{"formula": "pyrochlore Y2Ru2O7", "case": "-1.5% uniaxial strain along [001]", "xc": "PET-OMat-S (machine-learned potential)", "energy difference ΔE with respect to the unstrained lattice [meV atom⁻¹]": 1.954, "uniaxial stress (tension positive) [GPa]": -3.488}
{"formula": "Fe2Pd5", "sg": "C2/c", "case": "-0.8% uniaxial strain along [010]", "xc": "MACE-MPA-0 (machine-learned potential)", "energy difference ΔE with respect to the unstrained lattice [meV atom⁻¹]": 0.449, "uniaxial stress (tension positive) [GPa]": -1.227}
{"formula": "ordered Ba0.8Ca0.2Te", "sg": "R-3m, #166", "case": "+3% biaxial strain in the (0001) plane", "xc": "r²SCAN", "energy difference ΔE with respect to the unstrained lattice [meV atom⁻¹]": 10.88, "mean in-plane stress σ∥ (positive = tensile) [GPa]": 1.400}
{"formula": "Sc2H2FBr3", "sg": "P3m1, #156", "case": "+2.25% shear strain between [11-20] and [0001]", "xc": "r2SCAN+D3(BJ)", "energy difference ΔE with respect to the unstrained lattice [meV atom⁻¹]": 0.212, "σ_shear [GPa]": 0.170}
{"formula": "Al2Ga2N3As", "sg": "P3m1, #156", "case": "-3.6% uniaxial strain along [0001]", "xc": "PET-OMat-S (machine-learned potential)", "energy difference ΔE with respect to the unstrained lattice [meV atom⁻¹]": 12.49, "uniaxial stress (tension positive) [GPa]": -8.184}
{"formula": "Sr2CdGeN", "sg": "P2_1/m, #11", "case": "-3% biaxial strain in the (001) plane, other dimensions held", "xc": "GGA-PBEsol", "remark": "doubtful", "energy difference ΔE with respect to the unstrained lattice [meV atom⁻¹]": 17.74}
{"formula": "kyanite (Al2SiO5)", "case": "+1.5% uniaxial strain along [010]", "xc": "rigid-ion Morse (force field)", "energy difference ΔE with respect to the unstrained lattice [meV atom⁻¹]": 1.894, "uniaxial stress (tension positive) [GPa]": 4.435}
{"formula": "rock-salt RbF", "sg": "Fm-3m, #225", "case": "+2% uniaxial strain along [001], other dimensions held", "xc": "GGA-PBEsol", "energy difference ΔE with respect to the unstrained lattice [meV atom⁻¹]": 1.082, "uniaxial stress (tension positive) [GPa]": 1.060}
{"formula": "Cu2SiSe3", "sg": "P2_1/c, #14", "case": "-1.5% biaxial strain in the (001) plane", "xc": "GGA-PBEsol", "energy difference ΔE with respect to the unstrained lattice [meV atom⁻¹]": 2.398, "mean in-plane stress σ∥ (positive = tensile) [GPa]": -1.234}
{"formula": "FeB-type MnB", "sg": "Pnma, #62", "case": "+0.75% biaxial strain in the (010) plane", "xc": "SevenNet-0 (machine-learned potential)", "energy difference ΔE with respect to the unstrained lattice [meV atom⁻¹]": 0.837, "mean in-plane stress σ∥ (positive = tensile) [GPa]": 2.115}
{"formula": "Co2NiAl", "sg": "Fm-3m, #225", "case": "+1.6% uniaxial strain along [111]", "xc": "MEAM (force field)", "energy difference ΔE with respect to the unstrained lattice [meV atom⁻¹]": 3.107, "uniaxial stress (tension positive) [GPa]": 5.358}
{"formula": "ordered Mo0.5W0.5Pt2", "sg": "C2/m, #12", "case": "+1.6% biaxial strain in the (100) plane, other dimensions held", "xc": "EAM (force field)", "energy difference ΔE with respect to the unstrained lattice [meV atom⁻¹]": 10.23, "mean in-plane stress σ∥ (positive = tensile) [GPa]": 6.122}
{"formula": "C4H8N2O2Se", "sg": "P-1, #2", "case": "-1% biaxial strain in the (010) plane", "xc": "HSE06+D3", "remark": "doubtful: the result may have an error that comes from the set-up or the analysis", "energy difference ΔE with respect to the unstrained lattice [meV atom⁻¹]": 0.234}
{"formula": "ordered Fe2Si1.5Ge1.5", "sg": "C222, #21", "case": "+1.5% uniaxial strain along [001]", "xc": "r²SCAN", "energy difference ΔE with respect to the unstrained lattice [meV atom⁻¹]": 2.046, "uniaxial stress (tension positive) [GPa]": 3.524}
{"formula": "AuCoO2", "sg": "P6_3/mmc, #194", "case": "-1.5% uniaxial strain along [0001]", "xc": "r²SCAN", "energy difference ΔE with respect to the unstrained lattice [meV atom⁻¹]": 2.953, "uniaxial stress (tension positive) [GPa]": -5.802}
{"formula": "CaWO4", "sg": "I4_1/a, #88", "case": "+1% biaxial strain in the (100) plane", "xc": "GGA-PBEsol", "energy difference ΔE with respect to the unstrained lattice [meV atom⁻¹]": 0.668, "mean in-plane stress σ∥ (positive = tensile) [GPa]": 1.069}
{"formula": "Ti4NiAg", "sg": "P4/mmm, #123", "case": "-1% biaxial strain in the (110) plane", "xc": "PET-OMat-S (machine-learned potential)", "energy difference ΔE with respect to the unstrained lattice [meV atom⁻¹]": 1.883, "mean in-plane stress σ∥ (positive = tensile) [GPa]": -1.897}
{"formula": "HfSe3", "sg": "P2_1/m, #11", "case": "+1.5% uniaxial strain along [010], other dimensions held", "xc": "r2SCAN+D3(BJ)", "energy difference ΔE with respect to the unstrained lattice [meV atom⁻¹]": 2.222, "uniaxial stress (tension positive) [GPa]": 2.072}
{"formula": "UCd2O5", "sg": "C2/c, #15", "case": "+3% biaxial strain in the (001) plane", "xc": "PET-MAD-S 1.6 (machine-learned potential)", "energy difference ΔE with respect to the unstrained lattice [meV atom⁻¹]": 9.306, "mean in-plane stress σ∥ (positive = tensile) [GPa]": 3.489}
{"formula": "MoO3", "sg": "Cmcm, #63", "case": "-1.6% biaxial strain in the (100) plane", "xc": "rev-vdW-DF2", "energy difference ΔE with respect to the unstrained lattice [meV atom⁻¹]": 4.497, "mean in-plane stress σ∥ (positive = tensile) [GPa]": -3.157}
{"formula": "NbW5Mo", "sg": "Fmm2, #42", "case": "-2% biaxial strain in the (010) plane", "xc": "PET-OMat-S (machine-learned potential)", "energy difference ΔE with respect to the unstrained lattice [meV atom⁻¹]": 19.31, "mean in-plane stress σ∥ (positive = tensile) [GPa]": -9.787}
{"formula": "BaSr2CaS4", "sg": "Cmmm", "case": "-3% biaxial strain in the (001) plane, other dimensions held", "xc": "PET-OMat-S (machine-learned potential)", "energy difference ΔE with respect to the unstrained lattice [meV atom⁻¹]": 19.84, "mean in-plane stress σ∥ (positive = tensile) [GPa]": -4.035}
{"formula": "Mg2Hg2ZnTe5", "sg": "I-4m2", "case": "+1% biaxial strain in the (001) plane", "xc": "SevenNet-l3i5 (machine-learned potential)", "energy difference ΔE with respect to the unstrained lattice [meV atom⁻¹]": 0.743, "mean in-plane stress σ∥ (positive = tensile) [GPa]": 0.344}
{"formula": "Mg4SnSe5", "sg": "R-3m, #166", "case": "+3.38% shear strain between [0001] and [11-20]", "xc": "SevenNet-l3i5 (machine-learned potential)", "energy difference ΔE with respect to the unstrained lattice [meV atom⁻¹]": 2.529, "σ_shear [GPa]": 1.076}
{"formula": "Cd4HgS4Te", "sg": "Cm, #8", "case": "+0.8% biaxial strain in the (001) plane", "xc": "SevenNet-0+D3(BJ) (machine-learned potential)", "energy difference ΔE with respect to the unstrained lattice [meV atom⁻¹]": 0.497, "mean in-plane stress σ∥ (positive = tensile) [GPa]": 0.367}
{"formula": "AgCu2In5", "sg": "Cm, #8", "case": "-2.4% biaxial strain in the (001) plane, other dimensions held", "xc": "HSE12", "energy difference ΔE with respect to the unstrained lattice [meV atom⁻¹]": 11.26, "mean in-plane stress σ∥ (positive = tensile) [GPa]": -3.869}
{"formula": "In3NP2", "sg": "P3m1, #156", "case": "+1.6% biaxial strain in the (0001) plane", "xc": "r²SCAN", "energy difference ΔE with respect to the unstrained lattice [meV atom⁻¹]": 5.093, "mean in-plane stress σ∥ (positive = tensile) [GPa]": 2.369}
{"formula": "chalcopyrite CdGeP2", "case": "+4.5% biaxial strain in the (001) plane, other dimensions held", "xc": "GGA-PBEsol", "energy difference ΔE with respect to the unstrained lattice [meV atom⁻¹]": 41.33, "mean in-plane stress σ∥ (positive = tensile) [GPa]": 6.090}
{"formula": "Pd2Cu13", "sg": "P-1, #2", "case": "+1.5% biaxial strain in the (001) plane", "xc": "MEAM (force field)", "energy difference ΔE with respect to the unstrained lattice [meV atom⁻¹]": 2.716, "mean in-plane stress σ∥ (positive = tensile) [GPa]": 2.382}
{"formula": "Mg6Pd2AlGa", "sg": "Pmm2, #25", "case": "+0.5% uniaxial strain along [010]", "xc": "HSE12s", "remark": "doubtful", "energy difference ΔE with respect to the unstrained lattice [meV atom⁻¹]": 0.079}
{"formula": "Nb5CuAl4", "sg": "P4/mmm", "case": "+1.6% biaxial strain in the (110) plane, other dimensions held", "xc": "PET-OMat-S (machine-learned potential)", "energy difference ΔE with respect to the unstrained lattice [meV atom⁻¹]": 7.514, "mean in-plane stress σ∥ (positive = tensile) [GPa]": 4.407}
{"formula": "MnPd4Pt", "sg": "C2/m", "case": "+3% biaxial strain in the (001) plane, other dimensions held", "xc": "CHGNet 0.3.0 (machine-learned potential)", "energy difference ΔE with respect to the unstrained lattice [meV atom⁻¹]": 25.09, "mean in-plane stress σ∥ (positive = tensile) [GPa]": 8.326}